| formula | space group | theory | density of states within about 0.2 eV of the Fermi level [states/eV per atom] |
|---|---|---|---|
| NiPd2IrSi4 | Pm | GGA-PBEsol | 0.242 |